Simulation summary

| compound | symmetry | system | functional | remark | result |
|---|---|---|---|---|---|
| bare Ir(111) surface | - | C atom (bonded to 2 H, N and C; one of 4 alike) of intact adsorbed SiH2(NEt2)2, adsorbed at an areal density of 0.63/nm² | PBEsol ΔSCF on r2SCAN+rVV10 geometries | its lab check passed, but had no case like this; at best metastable, as a reacted form is lower | EB(C 1s) (EF = 0, calibrated to one experimental line) 284.90 eV |
| gaseous SiMe(OH)2 | - | name: dihydroxo(methyl)silicon | binary-encounter-Bethe (BEB) theory on G0W0 levels//ωB97X-D3(BJ) | not checked against measurements | ionization rate constant Kiz for Maxwellian electrons at Te = 2 eV 3.3e-16 m³/s; ionization rate constant Kiz for Maxwellian electrons at Te = 3 eV 2.2e-15 m³/s; ionization rate constant Kiz for Maxwellian electrons at Te = 5 eV 1.3e-14 m³/s; ionization rate constant Kiz for Maxwellian electrons at Te = 10 eV 6.9e-14 m³/s |
| gaseous ReF4 | - | name: rhenium tetrafluoride | binary-encounter-Bethe (BEB) theory on G0W0 levels//ωB97X-D3(BJ) | not checked against measurements | peak value of the total electron ionisation cross-section Q_ion 9.36 Å²; electron energy at which the ionization cross section peaks 109 eV |
| zinc oxide (ZnO) | - | Li–vacancy defect pair (LiZn–VO), q = 0, S = 1/2, approximate Cs symmetry | r2SCAN on HSE06 geometries | this charge is never the stable one | net unpaired spin on all lithium atoms combined 0.04 electrons; net unpaired spin on all oxygen atoms combined 0.37 electrons; net unpaired spin on all zinc atoms combined 0.59 electrons |
| Ga on Si's site near the interface of amorphous SiO2 on amorphous InGaZnO4 (model 2) | - | site in the amorphous SiO2 film, 1.6 Å off interface 1, CN = 4 (O) | TASK | one site in one model; shallow levels aren't counted | most stable charge state over the full EF range of the a-InGaZnO4 bandgap -1 e |
| amorphous In-Zn oxide (In:Zn = 5:1) | - | O atom (neighbours Zn at 2.05 Å (which has 5 O), In at 2.14 Å (5 O), In at 2.17 Å (6 O), In at 2.17 Å (5 O); 3.39 Å from the defect) at an O vacancy (charge +2; the missing O was bonded to 3 In and 1 Zn; nearest metals Zn at 1.3 Å, In at 2.3 Å, In at 2.4 Å, In at 2.9 Å and Zn at 3.2 Å) | r2SCAN with half a core hole | such values missed their lab check; a learned potential made the glass; includes a lasting rearrangement of the glass | defect-induced shift of the same atom's O K-edge onset -0.30 eV; defect-induced shift of the same atom's O K-edge absorption centroid -0.08 eV |
| HfZrO4 | Cmmm | Rh on Hf's site | HSE06 | less sure for a partly filled d or f shell; the host's gap may be too narrow | E(+/0) - E_VBM 0.99 eV; E_CBM - E(+/0) 4.37 eV; E(0/−) - E_VBM 1.71 eV; E_CBM - E(0/−) 3.65 eV; E(−/2−) - E_VBM 3.88 eV; E_CBM - E(−/2−) 1.48 eV |
| SiI2OCH(CH2N(CH3)2)(CH3) adsorbed on Ni/Si-terminated NiSi(111) precovered with 10.4 O per nm² | - | 1.54 nm² surface supercell | RPBE//rev-vdW-DF2 | the same calculation in rev-vdW-DF2 missed its lab check on clean surfaces; the surface itself rearranges; the layer rearranges into a lower form than its reference; an adsorbed state may be short-lived; may include a further rebuilding of the surface | formation energy (against CH4(g), NH3(g), H2O(g), SiH4(g), HI(g) and H2(g)) 4.65 eV; ΔΔE_ads vs. clean surface (positive = weaker binding) 1.07 eV |